r²SCAN+rVV10 predicts that adsorbed H2O on an unsupported WSe2 monolayer (0.66 intact molecules per nm²) has a Bader net charge on the adsorbed molecule or its fragments of -0.01 e and an adsorbate-induced shift of the vacuum level of 0.21 eV.
HSE06 hybrid DFT predicts that interstitial Co in wurtzite GaN (space group P63mc) (charge +1, spin 1, about C3v symmetry, nucleus: N with 4 Ga at 1.94 to 2.06 Å and 1 Co at 2.13 Å, 2.13 Å from the atom with the most spin, mean of 3 alike) has an atomic p spin population ρ_p (PAW sphere) of 0.005 electrons.